According to r2SCAN, CdRhBa2 [P2_1/m] has a hyperbolic bandwidth of 0.00 eV, a chroma in the L*a*b* color space of 6, a lightness L* of 77, an a* value of 1, a CIE b* of -6 and a lowest plasma energy Ep over electric-field directions of 2.39 eV.
At the r2SCAN level, AuAg4Ca [F-43m] shows a hyperbolic bandwidth of 0.00 eV, a chroma in the L*a*b* color space of 9, a lightness L* of 86, an a* value of 1, a CIE b* of 9 and a lowest plasma energy Ep over electric-field directions of 5.47 eV.
According to r2SCAN, Al2PtAgO4 [P2/m] has a hyperbolic bandwidth of 0.52 eV, a chroma in the L*a*b* color space of 8, a lightness L* of 59, an a* value of 7, a CIE b* of 4 and a lowest plasma energy Ep over electric-field directions of 0.81 eV.
At the r2SCAN level, Tc2CrTi [Fm-3m] shows a hyperbolic bandwidth of 0.00 eV, a chroma in the L*a*b* color space of 3, a lightness L* of 84, an a* value of -1, a CIE b* of 2 and a lowest plasma energy Ep over electric-field directions of 3.03 eV.